DFT results

Phosphorus substituting for oxygen in zincite (ZnO) (charge 0, spin 1/2, about C1 symmetry, nucleus: Zn with 3 O at 1.95 to 1.98 Å and 1 P at 2.29 Å, 2.29 Å from the atom with the most spin) was studied in r2SCAN on HSE06 geometries, where its quadrupole coupling constant of ⁶⁷Zn equals 14.0 MHz and its local spin population from Voronoi analysis equals 0.051 electrons.